We ran ωB97M-V//r2SCAN+rVV10 on ZnEt2 adsorbed on diamond(100)-(2×1), with one H on each dimer atom (coverage 0.99 per nm², intact) (remark: not checked against measurements) and found that its adsorption energy, defined as E(adsorbate/surface) − E(surface) − E(free adsorbate) is -0.60 eV.

When MeNH2 adsorbed on bare TiN(100) (molecular adsorption, coverage 0.86 nm⁻²) is calculated with RPA@PBEsol//r2SCAN+rVV10 (remark: not checked against measurements), the adsorption energy, defined as E(adsorbate/surface) − E(surface) − E(free adsorbate) is -0.97 eV.